Simulation summary

When the (10-10) YPd<sub>2</sub>Ga<sub>3</sub> surface in P6/mmm, no. 191 is calculated with RPBE, the adsorption energy of intact CH<sub>4</sub> (RPBE) is -0.06 eV and the DFT-RPBE energy of side-by-side CH<sub>4</sub> dissociation products is 0.69 eV.